First-principles data

Within r²SCAN+rVV10, the reaction Zn (adatom) + Ga (top layer) → Zn (top layer) + Ga (adatom) (incorporation of an adatom) on bare GaSb(110) surface (1.58 nm² supercell) (remark: includes a rearrangement of the surface) is found to have an average Zn-surface bond length for an adsorbed Zn atom of 2.62 Å.